DFT results

Ru3VNb2 (space group P4/mmm) was studied in r2SCAN meta-GGA, where its resistivity × MFP, worst axis equals 15.0 ×10⁻¹⁶ Ω m².

Within r2SCAN meta-GGA, Zr3MgAs4 (space group Cmmm) is found to have a resistivity × MFP, worst axis of 18.8 ×10⁻¹⁶ Ω m².